Simulation summary

| Crystal | Case | Functional | Remark | Result |
|---|---|---|---|---|
| hexagonal GaN | pair made of a Mn substitutional on Ga and a Sc substitutional on Ga, q = +2, S = 1, approx. Cs point group | PBEsol on HSE06 geometries | - | combined contribution of all gallium atoms to the net spin magnetisation 0.12 electrons; combined contribution of all manganese atoms to the net spin magnetisation 1.74 electrons; combined contribution of all nitrogen atoms to the net spin magnetisation 0.12 electrons; combined contribution of all scandium atoms to the net spin magnetisation 0.02 electrons |
| monoclinic Ga$_2$O$_3$ | K substitutional on Ga, defect charge +1, S = 3/2, Ga position (4 × O, d$_{avg}$ = 1.84 Å), ~C1 point symmetry | DD-PBE0 on HSE06 geometries | a lower, rearranged state exists | combined contribution of all gallium atoms to the net spin magnetisation -0.06 electrons; combined contribution of all potassium atoms to the net spin magnetisation 0.05 electrons; combined contribution of all oxygen atoms to the net spin magnetisation 3.01 electrons |